Task: estimate the r2SCAN result for ZrVB2 (space group Amm2).
Answer: interband imaginary permittivity ε″ at 3 eV 15 and interband imaginary permittivity ε″ at 5 eV 10

Task: estimate the r2SCAN result for WIr3 (space group Pmmn, orthorhombic).
Answer: interband imaginary permittivity ε″ at 0.5 eV 48, interband imaginary permittivity ε″ at 0.75 eV 37, interband imaginary permittivity ε″ at 1 eV 31, interband imaginary permittivity ε″ at 1.25 eV 39, interband imaginary permittivity ε″ at 1.5 eV 41 and interband imaginary permittivity ε″ at 2 eV 38

Q: What does r2SCAN+rVV10 give for Ca4AuBi2 (space group R-3m)?
A: The interband imaginary permittivity ε″ at 3 eV is 12 and the interband imaginary permittivity ε″ at 5 eV is 4.6.

Q: What does r2SCAN give for Sr2Au3Al (space group Pmm2, orthorhombic)?
A: The interband imaginary permittivity ε″ at 0.5 eV is 73, the interband imaginary permittivity ε″ at 0.75 eV is 44, the interband imaginary permittivity ε″ at 1 eV is 27, the interband imaginary permittivity ε″ at 1.25 eV is 21, the interband imaginary permittivity ε″ at 1.5 eV is 13 and the interband imaginary permittivity ε″ at 2 eV is 6.7.

Q: What does r2SCAN give for Sr3Rh2Sn4 (space group C2/m, monoclinic)?
A: The interband imaginary permittivity ε″ at 3 eV is 10 and the interband imaginary permittivity ε″ at 5 eV is 5.7.

Task: estimate the r2SCAN+rVV10 result for B2 lead monoselenide.
Answer: interband imaginary permittivity ε″ at 3 eV 21 and interband imaginary permittivity ε″ at 5 eV 7.5

Task: estimate the r2SCAN+rVV10 result for LaBi2Cu2O4S2 (space group I4/mmm, tetragonal).
Answer: interband imaginary permittivity ε″ at 0.5 eV 2.0, interband imaginary permittivity ε″ at 0.75 eV 0.09, interband imaginary permittivity ε″ at 1 eV 0.14, interband imaginary permittivity ε″ at 1.25 eV 0.20, interband imaginary permittivity ε″ at 1.5 eV 0.44 and interband imaginary permittivity ε″ at 2 eV 2.7

Task: estimate the r2SCAN+rVV10 result for LaYAsTe (space group R3m, rhombohedral).
Answer: interband imaginary permittivity ε″ at 3 eV 6.6 and interband imaginary permittivity ε″ at 5 eV 9.7